formula  symmetry  case  theory  remark  result
BaRhCoSn2  P4/nmm, tetragonal  on the lattice of BaRhIrSn2  r2SCAN meta-GGA  doubtful  N(E) within ~0.2 eV of EF 0.868 states/eV per atom
SrLaGa8  C2/m, monoclinic  +0.5% biaxial strain in the (001) plane  DFT (PBEsol)  -  N(E) within ~0.2 eV of EF 0.314 states/eV per atom; strain energy per atom 0.337 meV per atom; avg. in-plane stress (+ = tension) 0.465 GPa